First-principles data

[DFT (LDA)] PbGe7 in P-4m2: bulk modulus = 64 GPa
[DFT-PBEsol] BaLa2Cd in P4mm: bulk modulus = 24 GPa
[DFT-PBEsol] ZrHfCN in I-4m2: bulk modulus = 260 GPa
[MACE-MPA-0 (machine-learned potential)] YScSn in P4/nmm: bulk modulus = 59 GPa